First-principles data

| crystal | space group | system | theory | remark | ¹⁴N NQCC [MHz] | ∫(ρ↑ − ρ↓) dV over the atom's Voronoi cell [electrons] |
|---|---|---|---|---|---|---|
| beta-Si3N4 | P63/m | Mg on Si's site next to a vacancy of N, charge 0, spin 1/2, on the N site with 3 Si at a mean 1.73 Å, about Cs symmetry, nucleus: N with 3 Si at 1.69 to 1.75 Å, 1.69 Å from the atom with the most spin | r2SCAN on HSE06 geometries | this charge is never the stable one | -1.95 | 0.066 |